{"formula": "SiH2I2 adsorbed on C49 TiSi2(021) with Si termination (a < c < b setting)", "xc": "r2SCAN+rVV10//rev-vdW-DF2", "remark": "the same calculation in rev-vdW-DF2 missed its lab check", "energy of adsorption (negative = exothermic) [eV]": -0.49, "formation energy relative to HI(g), SiH4(g) and H2(g) [eV]": -1.89}
{"formula": "a-InGaZnO4 (low density, 5.53 g/cc)", "case": "O vacancy holding one H (charge 0; as H on metal; the missing O was bonded to 3 In and 1 Ga; nearest metals In at 1.9 Å, Zn at 2.1 Å, In at 2.3 Å, Ga at 3.0 Å and Ga at 3.5 Å)", "xc": "LAK on r2SCAN geometries", "remark": "not checked against measurements; a learned potential made the glass; this form is never the stable one in HSE06", "RMS field spread σB of the whole In, Ga and H EPR hyperfine pattern about its center of gravity [mT]": 398.5, "second-moment width √M2 of the full In, Ga and H ESR hyperfine envelope omitting the nucleus with the largest share of M2 [mT]": 52.3, "effective fraction of the ~170-atom cell over which the spin is delocalised (participation ratio)": 0.047}
{"formula": "SiH(GeH3)(SiH3)-GeH3 + H2O2 reaction in water (Si–Ge bond oxidation, cluster model of SiGe)", "case": "stepwise oxidative pathway, 1 M etchant, 3 added explicit waters", "xc": "r2SCAN-D4/SMD//B3LYP-D4", "remark": "this method missed its lab check; ωB97M-V's barriers for Ge and SiGe are far above those from measured etch rates", "Gibbs energy of activation at 25 °C taken as the largest increase from the reactants or any preceding minimum [kJ/mol]": 97.2, "log10 k (Eyring, per bond, k in s⁻¹, 25 °C, 1 M etchant)": -4.2}
{"formula": "one zinc atom incorporated on the nickel sublattice of NiSi at 1.7 Å below the Ni/Si-terminated (111) face", "case": "shortest axis b, longest axis c", "xc": "rev-vdW-DF2", "remark": "metastable, as the impurity lies lower away from the site", "Zn z-coordinate relative to the top atoms of the clean slab (positive towards vacuum) [Å]": -1.57, "Zn offset from the lattice site [Å]": 0.19, "nearest Zn–Si separation [Å]": 2.38, "nearest Zn–Ni separation [Å]": 2.55, "Bader net atomic charge Q(Zn) [e]": 0.06, "maximum displacement of the host atoms [Å]": 0.37}
{"formula": "interfacial W in the Mo(110)/Si3N4(0001) coincidence interface (beta polymorph of Si3N4)", "case": "interfacial solute density of one atom per 1.05 nm², 15:2 surface cells in coincidence at 19.5°, Si3N4 side strained by 3.6% and 1.5%", "xc": "GGA-PBEsol", "remark": "the same calculation in r2SCAN missed its lab check; an idealized interface, with no sites tried inside the Si3N4; includes a transfer of charge that parted faces wouldn't have", "free-surface minus interface segregation energy per solute atom (Rice-Wang, negative = embrittling), with the solute on the Si3N4 fracture surface [eV]": 1.77}
{"formula": "wurtzite Al0.67Sc0.33N(0001) thin-film capacitor with its top and bottom Mo(110) electrodes shorted together", "case": "8 cation planes thick, ordered alloy with zigzag chains of the rarer cation, bcc Mo strained to fit the film, abrupt single-domain model, with 1 N added for each outermost cation at its top interface, polarized away from the top interface", "xc": "TASK on r2SCAN+rVV10 geometries", "remark": "not checked against measurements; an electrode reconstructed", "electric field in the film perpendicular to the interfaces (positive in the polarisation direction) [MV/cm]": -5.3}
{"formula": "In-Ga-Zn oxide (amorphous, 1:3:2 metal atomic ratio)", "case": "O atom (bonded to 3 Ga; 3.23 Å from the defect) at interstitial H (charge -1; as a hydroxyl; nearest metals Zn at 2.4 Å, Zn at 2.5 Å, Zn at 2.8 Å, In at 2.9 Å and Ga at 2.9 Å)", "xc": "r²SCAN", "remark": "such values missed their lab check; a learned potential made the glass; metals trap two of the electrons, and in HSE06 such forms are almost never as stable as charge +1", "electric quadrupole coupling constant C_Q of the O-17 nucleus [MHz]": 5.77, "quadrupole asymmetry parameter η": 0.08}
{"formula": "P substituting for Al at the coincidence interface of NiAl(110) with Si-terminated 3C-SiC(111)", "case": "interfacial solute density of one atom per 1.16 nm², 10:14 surface cells in coincidence at 10.9°, SiC side strained by 1.4% and -0.6%", "xc": "r²SCAN", "remark": "not checked against measurements; an idealized interface, with no sites tried inside the SiC; includes a transfer of charge that parted faces wouldn't have", "energy change on moving a substitutional solute atom from bulk NiAl to the SiC fracture surface [eV]": -0.63}
{"formula": "the aqueous equilibrium [VO2Cl2]⁻ + H2O ⇌ [VO2Cl2(OH)]²⁻ + H⁺", "xc": "r2SCAN-D4/SMD//B3LYP-D4 with no outer waters and a literature proton hydration energy", "remark": "the same calculation in ωB97M-V/SMD missed its lab check; the method's mean absolute error on like measurements is 4.0 log units", "pKa value at 25 °C": 12.1}
{"formula": "Cu3Au-type Ir3Ta", "case": "after r2SCAN structural relaxation", "xc": "r²SCAN", "resistivity–mean free path product, constant-λ approximation [×10⁻¹⁶ Ω m²]": 13.8}
{"formula": "a free-standing (001) film of 6 cation layers cut from antipolar orthorhombic (Pbca) Hf0.5Zr0.5O2", "case": "indexed on a 10.0 × 5.2 × 5.1 Å cell, Hf and Zr in alternate planes, in-plane lattice relaxed, with areas as cut, bare", "xc": "PBEsol on r2SCAN+rVV10 geometries", "remark": "not checked against measurements", "surface energy γ (mean of both faces) [J/m2]": 1.8, "ΔE vs. bulk monoclinic (P21/c) [meV per cation]": 523.7, "bulk energy of the parent phase with respect to monoclinic P21/c bulk [meV per cation]": 41.1, "unsigned vacuum potential jump ΔV_vac between opposite faces [eV]": 0.00}
{"formula": "In-Ga-Zn oxide (amorphous, 1:1:2 metal atomic ratio)", "case": "Zn atom (neighbours O at 1.97, 2.01, 2.01 and 2.05 Å; H at 1.76 Å; nearest metal Zn at 2.97 Å; 1.76 Å from the defect) at interstitial H (charge 0; as H on metal; nearest metals Zn at 1.8 Å, Zn at 2.4 Å, Zn at 2.4 Å, Zn at 2.7 Å and Zn at 3.1 Å)", "xc": "HSE06 on r2SCAN geometries", "remark": "a learned potential made the glass; the isotropic part lacks core polarization; this form is never the stable one in HSE06", "zinc-67 isotropic hyperfine constant [MHz]": -54.8, "principal ⁶⁷Zn hyperfine coupling constant of smallest magnitude [MHz]": -36.8, "principal ⁶⁷Zn hyperfine coupling constant of intermediate magnitude [MHz]": -58.9, "principal ⁶⁷Zn HFCC (largest in magnitude) [MHz]": -68.6}
{"formula": "In-Ga-Zn oxide (amorphous, 4:2:3 metal atomic ratio)", "case": "O atom (bonded to 3 In and 1 Zn; 3.00 Å from the defect) at an O vacancy (charge 0; the missing O was bonded to 1 In, 1 Ga and 1 Zn; nearest metals Ga at 1.5 Å, In at 1.7 Å, Zn at 2.3 Å, In at 3.2 Å and Zn at 3.4 Å)", "xc": "r²SCAN", "remark": "not checked against measurements; a learned potential made the glass; with the core hole its sign may differ", "initial-state O 1s binding energy relative to the average for oxygen in the defect-free film [eV]": 0.23, "initial-state chemical shift of the O 1s XPS binding energy from the same atom's defect-free value [eV]": -0.10}
{"formula": "CH3CCHC(CH3)O(ads) on CoSi(100) with Co/Si termination", "xc": "rev-vdW-DF2", "net atoms-in-molecules (AIM) charge of the adsorbate [e]": -1.73, "ΔΦ_ads at an area of 1.17 nm² per adsorbate [eV]": -0.34, "highest harmonic wavenumber of the adsorbate [cm⁻¹]": 3016}
{"formula": "SiClI2* dissociation to SiClI* + I* on Si-terminated PtSi(011) (cell axes ordered b < a < c)", "xc": "optB88-vdW//rev-vdW-DF2", "remark": "not checked against measurements; a bond is so stretched that an adsorbate may be little more than its pieces", "reaction energy at infinite separation of the adsorbed species [eV]": -0.21}
{"formula": "monoclinic HfO2", "sg": "P21/c", "case": "interstitial H next to interstitial N, in its lowest form at each charge", "xc": "HSE", "remark": "the pair may not be bound; not checked against measurements", "(3+/2+) triple donor level above the valence band [eV]": 1.85, "shift per unit pressure of the (+3/+2) defect level measured from the valence band edge, ET − EV [meV/GPa]": -16, "pressure coefficient of the depth of the (+3/+2) charge transition level below the conduction band edge [meV/GPa]": 16}
{"formula": "the reaction RhCl(CO)2* + AlI3* → AlClI3* + Rh(CO)2* on Al/Rh-terminated RhAl(110)", "xc": "RPBE//rev-vdW-DF2", "remark": "close to its periodic image, so may depend on the cell's size; no saddle, as the path falls straight to the products", "barrier along the proposed path, relative to the separately adsorbed reactants [eV]": 1.85}
{"formula": "anion dissociation (WOF2⁻ → WOF + F⁻, gas phase)", "xc": "ωB97M-V//ωB97X-D3(BJ)", "remark": "not checked against measurements", "ΔE of dissociation at 0 K [eV]": 4.38}
{"formula": "the intermediate in the aqueous cleavage of the Si-F bond of Si(OSiH3)3-F (a cluster model of fluorinated SiO2) by H3PO4", "case": "3 further explicit waters, etchant at 1 mol/L, associative path; at this point: adduct", "xc": "ωB97M-V/SMD//B3LYP-D4", "Wiberg bond index (WBI) for the Si-F bond to the departing group": 0.45, "IAO-derived charge of the silicon center [e]": 1.90, "IAO charge on the leaving F [e]": -0.61}
{"formula": "SiH(NMe2)3 adsorbed on hydroxylated bixbyite Y2O3(111), with 3.1 bridging OH per nm²", "case": "molecular adsorbate, areal density 0.52 nm⁻²", "xc": "r2SCAN+rVV10", "net QTAIM charge of the adsorbate [e]": 0.03, "adsorption-induced vacuum level shift [eV]": 0.11}
{"formula": "amorphous Al2O3 film surface with an areal OH density of 7.2/nm²", "case": "inhibitor layer of methanesulfonic acid (bound by MeSO3H + OH* → CH3SO3* + H2O), slab cell with a surface area of 1.11 nm²", "xc": "HSE06-D3(BJ)//r2SCAN+rVV10", "remark": "r2SCAN+rVV10 missed its lab check on layers' densities and losses; one patch of a glass that a learned potential made; the slab has a lower form", "saturation uptake per unit area, until sites run out or further molecules gain over 1.0 eV less than the first [molecules per nm²]": 3.6}
{"formula": "the gas-phase dissociative ionization e⁻ + AlH(iBu) → AlH + iBu⁺ (rearranged) + 2 e⁻", "xc": "r2SCAN-D4//ωB97X-D3(BJ)", "remark": "not checked against measurements", "thermodynamic threshold energy at 0 K [eV]": 8.39}
{"formula": "elementary step BH* → B* + H* on F/Rh(111) (F precoverage 13.9 nm⁻²)", "case": "lateral cell area: 1.01 nm²", "xc": "harmonic transition-state theory on RPBE//rev-vdW-DF2", "remark": "an adsorbed state may be short-lived; only an estimate, as no saddle converged", "lg(k_fwd/s⁻¹) at 200 °C": -9.9, "lg(k_fwd/s⁻¹) at 300 °C": -5.9, "lg(k_fwd/s⁻¹) at 400 °C": -3.1}
{"formula": "BCl3/α-quartz SiO2(0001), geminal silanol density 9.7 nm⁻²", "case": "molecular adsorbate, areal density 0.70 nm⁻²", "xc": "r2SCAN+rVV10", "net QTAIM charge of the adsorbate [e]": 0.00, "adsorption-induced vacuum level shift [eV]": 0.60}